{"compound": "amorphous InGaO_x (In/Ga = 3/1)", "system": "O atom (neighbours Ga at 1.85 Å (which has 4 O), In at 2.10 Å (5 O), In at 2.19 Å (5 O), In at 2.64 Å (6 O)), quenched structure 6, no defects, broadening of 1 eV, energy axis shifted so the ZnO peak matches experiment", "method": "r2SCAN with half a core hole", "remark": "such values missed their lab check; a learned potential made the glass", "oxygen K-edge photoabsorption onset (defined by σ reaching 0.25 Mb) [eV]": 531.91, "centroid energy of the O K-edge absorption spectrum between 528 and 548 eV [eV]": 538.47, "O K-edge XANES peak energy (peak 1 of 3) [eV]": 534.7, "O K-edge XAS peak position (peak 2 of 3) [eV]": 538.2, "position of the 3rd of 3 oxygen K-edge X-ray absorption peaks [eV]": 542.0}
{"compound": "silicon-I", "system": "defect pair of substitutional zinc and carbon at an interstitial site, N↑ − N↓ equivalent to 0 μB at q = 0 and 1 μB at q = -1, higher-lying local minimum at q = 0", "method": "r2SCAN + one-dimensional multiphonon theory with HSE06 coupling", "remark": "the same atoms are lower as another defect; other routes probably dominate; such values missed their lab check badly, and real capture can be far faster", "σ_n (direct multiphonon, 300 K, q = 0) [cm²]": 1.1e-19, "direct NMP hole capture cross section, 300 K, charge state -1 [cm²]": 1.8e-18}
{"compound": "α-cristobalite SiO₂(101) at a hydroxyl coverage of 4.9 nm⁻² (one OH per silanol Si)", "system": "reaction O-H* + BCl3 + H2O → O-BCl2* + HCl + H2O (first ligand exchange), 1.63 nm² supercell", "method": "HSE06-D3(BJ)//r2SCAN+rVV10 with a ωB97M-V cluster correction", "remark": "r2SCAN+rVV10 missed its lab check on barriers", "activation energy (from an intermediate) [eV]": 0.55, "saddle-point energy relative to the reactant asymptote [eV]": -1.37, "reverse activation energy from an intermediate [eV]": 0.52, "overall activation energy (maximum energy increase from any state to any later state, including desorption) [eV]": 1.19}
{"compound": "ordered Hf₀.₅Zr₀.₅O₂", "space_group": "Pc, No. 7", "system": "defect pair of a tungsten-for-hafnium substitution and hydrogen at an interstitial site, N↑ − N↓ equivalent to 1 μB at q = 0 and 2 μB at q = -1, higher-lying local minimum at q = -1", "method": "DD-r2SCAN", "remark": "the carrier changes its orbital on the way; one vibration describes it poorly; the host also self-traps holes; such barriers missed their lab check, and real ones can be far lower", "Marcus barrier for valence-band hole capture by the -1 charge state [eV]": 1.43}
{"compound": "bare Ge(100), with buckled dimers (p(2×2))", "system": "N atom (in C4H12NSi; bonded to 2 C and Si) of the adsorbed product of the step SiH2(NEt2)2 → SiH2(NEt2)* + NEt2*, coverage 0.78 per nm²", "method": "PBEsol ΔSCF on r2SCAN+rVV10 geometries", "remark": "its lab check passed, but had no case like this; the product may have lower forms", "binding energy E_b of the nitrogen 1s level with respect to the vacuum level of the surface without adsorbates (calibrated to one measured line) [eV]": 402.94}
{"compound": "interstitial O near the a-HfO₂/a-InGaZnO₄ interface", "system": "0.8 Å into the amorphous InGaZnO4 from interface 2, bonded to 1 Hf + 1 In + 1 O at charge +1, bonded to 1 Ga + 2 Hf at charge -2, Fermi level at the VBM of amorphous InGaZnO4, against O2 molecules", "method": "r2SCAN", "remark": "one site in one model; not checked against measurements", "E_form(q = +1) [eV]": -0.65, "E_form(q = 0) [eV]": 0.07}
{"compound": "hydroxylated monoclinic HfO2(-111), with 2.3 terminal OH and 2.3 bridging OH per nm²", "system": "band of the Hf-F stretch of F bonded to Hf and Mo (mixed with the skeletal bend at Mo bonded to five F and two O; Hf-O stretch of OH bonded to two Hf; the lower in wavenumber of 2 such; one mode per cell) at the reacting site before the step O-MoF5* + H2O → O-MoF4(OH)* + HF (earlier: MoF6 binds at O-H and loses F as HF), 1.3 nm² cell", "method": "PBEsol", "remark": "not checked against measurements; other bonds also changed, which the equation doesn't show; less sure, as it couples to atoms that were held", "infrared intensity I_⊥ (per cell, field perpendicular to the surface plane) [km/mol]": 3.7}
{"compound": "SiH₂I adsorbed on the Br-precovered (6.5 nm⁻²), Si-terminated (112) surface of tetragonal MoSi₂", "system": "surface cell area 1.24 nm²", "method": "optB88-vdW//rev-vdW-DF2", "remark": "the same calculation in rev-vdW-DF2 missed its lab check on clean surfaces; the surface itself rearranges; the layer has a lower arrangement that the search missed", "energy of formation from SiH₄(g), HI(g) and H₂(g) [eV]": -0.78, "change in E_ads with respect to the pristine surface (positive = less strongly bound) [eV]": 0.99}